Simulation summary

| Formula | Case | Functional | Remark | Result |
|---|---|---|---|---|
| bare AlN(10-10) surface | surface Al atom (bonded to 3 N, and to N of the adsorbate; 0.2 Å above the adsorbate-free surface's top heavy atom) beside the adsorbed product of the step SiH3(NiPr2) → SiH3* + NiPr2*, areal coverage of 1.08 per square nanometer | r2SCAN ΔSCF on r2SCAN+rVV10 geometries | its lab check passed, but had no case like this; its calibration, in a metal, may not carry over; the product may have lower forms | Al 2p3/2 binding energy (referenced to the vacuum level of the adsorbate-free surface, calibrated to one measured line) 78.24 eV |
| bare Al(111) | surface Al atom (bonded to 9 Al, and to F of the adsorbate; 0.3 Å above the adsorbate-free surface's top heavy atom) beside reacted SF6 (split into F3S (with no bond to the surface) and 3 × F (on Al)), coverage 0.91 per nm² | r2SCAN ΔSCF on r2SCAN+rVV10 geometries | its lab check passed, but had no case like this; other products may be lower | Al 2p3/2 binding energy (referenced to the Fermi level, calibrated to one measured line) 72.96 eV; Al 2p3/2 binding energy shift relative to the substrate peak 0.31 eV; ΔBE_initial(Al 2p3/2) vs. substrate peak 0.08 eV; Al 2p3/2 XPS shift due to final-state effects, measured from the substrate's own peak 0.23 eV |
| clean (1-102)-oriented α-Al2O3 surface | surface Al atom (bonded to 5 O, and to F of the adsorbate; level with the adsorbate-free surface's top heavy atom) beside reacted HF (split into F (on Al) and H (on O)), areal coverage of 0.82 per square nanometer | HSE06 ΔSCF on r2SCAN+rVV10 geometries | its lab check passed, but had no case like this; its calibration, in a metal, may not carry over; other products may be lower | Al 2p3/2 binding energy (referenced to the vacuum level of the adsorbate-free surface, calibrated to one measured line) 79.13 eV |